DFT results

## trigonal Ga2AlN3 in P3m1, neutral point defect Vac_Al (site 1 of 2), 36-atom supercell
DFT-LDA results
net spin moment of the cell: 2.907 μB
largest spin moment on one atom: 0.247 μB

## tetragonal ordered Al0.5Ga0.5N in P-4m2, neutral point defect Vac_Al, 32-atom supercell
r2SCAN+D3(BJ)-ATM results
remark: doubtful: the cell, or its vacuum, may be too small for this result
net spin moment of the cell: 1 μB
largest spin moment on one atom: 0.354 μB